DFT results

* TiRuIrAl (No. 216), (110) face, t_film = 8.5 Å: r²SCAN surface energy 2.82 J/m2
* Ir2Rh (No. 71), (001) face, t_film = 12.1 Å: PBEsol surface energy 3.58 J/m2
* Ba6Mg5Ag (No. 65): AM05 (remark: doubtful: it includes the strain energy of another functional's geometry) formation energy -0.10 eV/atom
* Al2In13Ga9Se24 (No. 157), pair in the middle configuration: HSE06+D3(BJ) theoretical widest gap near the Fermi level 1.324 eV, theoretical gap between filled and empty levels 1.324 eV
* Ca3YPt4 (I4/mmm), neutral Ca vacancy (8-fold site), 32-atom cell, from the pure elements: PBEsol (remark: doubtful) formation energy 3.30 eV
* La2Rh4AgSn3 (No. 21), antimony-for-tin substitution (8-fold site), 1-in-9 replacement: r²SCAN lattice constant a 6.228 Å, lattice constant b 6.239 Å, lattice constant c 11.04 Å, mean distance from the doped site to its 8 nearest neighbours 2.919 Å, change in volume per atom 0.057 %
* In5AlAs6 (No. 5): HSE06 theoretical widest gap near the Fermi level 0.790 eV, theoretical gap between filled and empty levels 0.790 eV
* In3Al3N2As4 (No. 156), germanium-for-arsenic substitution (site 3 of 4), 1-in-12 replacement: PBEsol substitution energy 1.69 eV